## ferroelectric LiTaO3, cerium-for-tantalum substitution
r2SCAN meta-GGA results
distance from the Ce atom to its nearest neighbour, O (charge +3): 2.09 Å
displacement of the Ce atom from the lattice site (charge +3): 0.23 Å
distance from the Ce atom to its nearest neighbour, O (charge +1): 2.09 Å
displacement of the Ce atom from the lattice site (charge +1): 0.19 Å
distance from the Ce atom to its nearest neighbour, O (charge -1): 2.14 Å
displacement of the Ce atom from the lattice site (charge -1): 0.06 Å